Q: What does hybrid DFT (HSE06) give for the C(Si)-C(Si) associate in β-Si3N4 (spin state with total moment 1 μB for defect charge +1 and 0 μB for defect charge 0, metastable form of the defect at charge +1) (remark: the pair isn't bound at some charges)?
A: The mass-weighted structural difference ΔQ = (Σ mi ΔR_i²)^½ between charge states +1 and 0 is 1.19 amu^½ Å and the ΔR_max between charge states +1 and 0 is 0.14 Å.

Task: estimate the hybrid DFT (HSE06) result for interstitial O near the interface of amorphous Al2O3 on amorphous In3GaZn2O8 (1.4 Å into the amorphous Al2O3 from interface 2, bonded to 1 Al + 2 O at charge +2, bonded to 3 Al + 1 In at charge -2) (remark: one site in one model; a metastable level; includes a wider rearrangement of the stack; this method missed its lab check; includes rebonding).
Answer: mass-weighted atomic displacement on charge capture or emission, ΔQ (-1/-2) 7.4 amu^½ Å

Q: What does DD-r2SCAN give for the Al(Zn)-V(In) associate in ZnGaInO4 (P2/m) (ordered cation arrangement, at the In site with 6 O nearest neighbours, mean distance 2.19 Å, net magnetization 2 μB in charge state 0 and 1 μB in charge state -1) (remark: one charge is never the lowest (negative U); the same atoms are lower as another defect; the spin is unsure)?
A: The mass-weighted structural difference ΔQ = (Σ mi ΔR_i²)^½ between charge states 0 and -1 is 3.57 amu^½ Å and the ΔR_max between charge states 0 and -1 is 0.21 Å.

Q: What does DD-r2SCAN give for La(Zr) in zircon (ZrSiO4) (spin magnetic moments of 1 and 0 μB in charge states 0 and -1, respectively)?
A: The mass-weighted structural difference ΔQ = (Σ mi ΔR_i²)^½ between charge states 0 and -1 is 3.16 amu^½ Å and the ΔR_max between charge states 0 and -1 is 0.40 Å.

Q: What does DFT (r2SCAN) give for Re(Al) in wurtzite AlN (P63mc) (spin state with total moment 0 μB for defect charge 0 and 1 μB for defect charge -1, metastable form of the defect at charge -1)?
A: The mass-weighted structural difference ΔQ = (Σ mi ΔR_i²)^½ between charge states 0 and -1 is 1.48 amu^½ Å and the ΔR_max between charge states 0 and -1 is 0.13 Å.

Task: estimate the DFT (r2SCAN) result for the Si(Hf)-W(Hf) associate in monoclinic HfO2 (spin state with total moment 2 μB for defect charge 0 and 1 μB for defect charge -1, metastable form of the defect at charge -1).
Answer: mass-weighted structural difference ΔQ = (Σ mi ΔR_i²)^½ between charge states 0 and -1 3.85 amu^½ Å and ΔR_max between charge states 0 and -1 0.19 Å

Task: estimate the hybrid DFT (HSE06) result for an O monovacancy close to the am-SiO2/beta-Ga2O3(-201) heterointerface (5.7 Å from interface 1 in a-SiO2, coordinated by 2 Si) (remark: one site in one model; not converged with the cell's size; this method missed its lab check; includes rebonding).
Answer: mass-weighted atomic displacement on charge capture or emission, ΔQ (+2/0) 16.9 amu^½ Å

Q: What does HISS give for Mg(Ti) in anatase TiO2 (I41/amd) (spin magnetic moments of 1 and 0 μB in charge states -1 and -2, respectively) (remark: one charge is never the lowest (negative U))?
A: The mass-weighted structural difference ΔQ = (Σ mi ΔR_i²)^½ between charge states -1 and -2 is 2.75 amu^½ Å and the ΔR_max between charge states -1 and -2 is 0.24 Å.

Task: estimate the hybrid DFT (HSE06) result for B(Be) in wurtzite BeO (spin state with total moment 0 μB for defect charge -3 and 1 μB for defect charge -4, metastable form of the defect at charge -3) (remark: the same atoms are lower as another defect; an unsure charge correction).
Answer: mass-weighted structural difference ΔQ = (Σ mi ΔR_i²)^½ between charge states -3 and -4 2.05 amu^½ Å and ΔR_max between charge states -3 and -4 0.49 Å

Q: What does DD-r2SCAN give for N(i) in 3C-SiC (F-43m) (spin magnetic moments of 0 and 1 μB in charge states +1 and 0, respectively) (remark: the spin is unsure; a lower electronic state was found)?
A: The mass-weighted structural difference ΔQ = (Σ mi ΔR_i²)^½ between charge states +1 and 0 is 0.72 amu^½ Å and the ΔR_max between charge states +1 and 0 is 0.07 Å.

Task: estimate the hybrid DFT (HSE06) result for oxygen interstitial near the heterointerface of an amorphous HfO2 film on amorphous In3GaZn2O8 (within the a-In3GaZn2O8 film, 4.3 Å away from interface no. 2, (2 In, 2 Zn)-coordinated at net charge +2, (3 In, 1 Zn)-coordinated at net charge -2) (remark: one site in one model; the glass itself may hold the carrier; includes a wider rearrangement of the stack; the defect moves or rebonds away from this site; not converged with the cell's size; this method missed its lab check; includes rebonding).
Answer: mass-weighted atomic displacement on charge capture or emission, ΔQ (+1/-2) 31.6 amu^½ Å

Q: What does DFT (r2SCAN) give for B(i) in BN (F-43m) (spin state with total moment 0 μB for defect charge +1 and 1 μB for defect charge 0, metastable form of the defect at charge +1)?
A: The mass-weighted structural difference ΔQ = (Σ mi ΔR_i²)^½ between charge states +1 and 0 is 3.50 amu^½ Å and the ΔR_max between charge states +1 and 0 is 0.60 Å.

Task: estimate the DD-r2SCAN result for Cl(P) in zinc-blende GaP (F-43m) (spin magnetic moments of 0 and 1 μB in charge states +2 and +1, respectively) (remark: one charge is never the lowest (negative U)).
Answer: mass-weighted structural difference ΔQ = (Σ mi ΔR_i²)^½ between charge states +2 and +1 0.71 amu^½ Å and ΔR_max between charge states +2 and +1 0.03 Å

Task: estimate the DFT (r2SCAN) result for interstitial In in zinc-blende InP (F-43m) (net spin 1 μB at charge +2 and 0 μB at charge +1).
Answer: mass-weighted structural difference ΔQ = (Σ mi ΔR_i²)^½ between charge states +2 and +1 1.62 amu^½ Å and ΔR_max between charge states +2 and +1 0.07 Å

Q: What does hybrid DFT (HSE06) give for Nb(C) in cubic diamond (C) (spin magnetic moments of 0 and 1 μB in charge states +1 and 0, respectively)?
A: The mass-weighted structural difference ΔQ = (Σ mi ΔR_i²)^½ between charge states +1 and 0 is 5.18 amu^½ Å and the ΔR_max between charge states +1 and 0 is 0.50 Å.

Task: estimate the HISS result for Au(Si) in zinc-blende SiGe (atomically ordered alloy, net magnetization 2 μB/cell (q = +1), 1 μB/cell (q = 0)) (remark: the spin is unsure).
Answer: mass-weighted structural difference ΔQ = (Σ mi ΔR_i²)^½ between charge states +1 and 0 3.70 amu^½ Å and ΔR_max between charge states +1 and 0 0.18 Å

Q: What does hybrid DFT (HSE06) give for the F(O)-Sn(Si) associate in α-quartz SiO2 (P3221) (spin state with total moment 0 μB for defect charge +1 and 1 μB for defect charge 0, metastable form of the defect at charge +1) (remark: it has rearranged away from the named sites)?
A: The mass-weighted structural difference ΔQ = (Σ mi ΔR_i²)^½ between charge states +1 and 0 is 7.82 amu^½ Å and the ΔR_max between charge states +1 and 0 is 0.58 Å.

Q: What does hybrid DFT (HSE06) give for a V_O defect in the vicinity of the interface between HfO2/SiO2 and Si0.75Ge0.25(001) coherently strained to Si (2.5 Å inside the amorphous SiO2 layer from interface 1, the top (001) Si0.75Ge0.25 face, 2 Si neighbours bonded) (remark: one site in one model; one charge is only metastable; this method missed its lab check; includes rebonding)?
A: The mass-weighted atomic displacement on charge capture or emission, ΔQ (+2/0) is 18.4 amu^½ Å.

Task: estimate the hybrid DFT (HSE06) result for As on Al's site in α-Al2O3 (R-3c) (net spin 0 μB at charge 0 and 1 μB at charge -1).
Answer: mass-weighted structural difference ΔQ = (Σ mi ΔR_i²)^½ between charge states 0 and -1 4.90 amu^½ Å and ΔR_max between charge states 0 and -1 0.53 Å

Task: estimate the HSE06+D3(BJ) result for a three-Hf-backed O dangling-bond trap near the amorphous HfO2/single-layer WS2 interface (d_int = 1.9 Å (in a-HfO2, from interface #1)) (remark: one site in one model; one charge is only metastable; the glass itself may hold the carrier; this method missed its lab check).
Answer: mass-weighted atomic displacement on charge capture or emission, ΔQ (0/-1) 7.3 amu^½ Å

Q: What does HISS give for Cl(O) in monoclinic ZrO2 (P21/c) (3-fold Zr-coordinated O site, mean distance 2.09 Å, total magnetic moment 1 μB for q = +2 and 0 μB for q = +1) (remark: one charge is never the lowest (negative U))?
A: The mass-weighted structural difference ΔQ = (Σ mi ΔR_i²)^½ between charge states +2 and +1 is 3.31 amu^½ Å and the ΔR_max between charge states +2 and +1 is 0.33 Å.

Q: What does hybrid DFT (HSE06) give for interstitial H near the interface of SiO2 on relaxed Si0.5Ge0.5(001) (8.6 Å from interface 1 inside Si0.5Ge0.5, charge-dependent bonding: 2 Si at +1, 1 Si at -1) (remark: one site in one model; this method missed its lab check; includes rebonding)?
A: The mass-weighted atomic displacement on charge capture or emission, ΔQ (+1/-1) is 6.2 amu^½ Å.

Task: estimate the hybrid DFT (HSE06) result for C on Si's site near the interface of Al2O3 on 4H-SiC(0001) (0.6 Å into the 4H-SiC from interface 2, the C face, (000-1), of 4H-SiC against Al2O3, at a site bonded to 4 C) (remark: one site in one model; includes a wider rearrangement of the stack; this method missed its lab check; includes rebonding).
Answer: mass-weighted atomic displacement on charge capture or emission, ΔQ (+1/-1) 21.2 amu^½ Å

Task: estimate the DD-r2SCAN result for F(As) in cubic GaAs (spin magnetic moments of 1 and 0 μB in charge states +1 and 0, respectively) (remark: one charge is never the lowest (negative U); it has rearranged away from the named sites).
Answer: mass-weighted structural difference ΔQ = (Σ mi ΔR_i²)^½ between charge states +1 and 0 10.38 amu^½ Å and ΔR_max between charge states +1 and 0 0.90 Å